Computed values

According to r2SCAN ΔSCF on r2SCAN+rVV10 geometries, a Hf atom (bonded to 4 N, and to 2 O of the surface) of intact adsorbed Hf(NEtMe)4 on clean monoclinic HfO2(-111) surface (0.76 nm⁻² coverage) (remark: not checked against measurements; less sure for a transition metal in a compound) has a Hf 4f7/2 BE shift (ref. Hf bound to 4 N in gaseous TEMAH) of 0.52 eV, an initial-state part of the Hf 4f7/2 shift (relative to Hf bonded to 4 N in gaseous Hf(NEtMe)4) of 1.41 eV and a final-state (screening) part of the Hf 4f7/2 shift (relative to Hf bonded to 4 N in gaseous Hf(NEtMe)4) of -0.89 eV.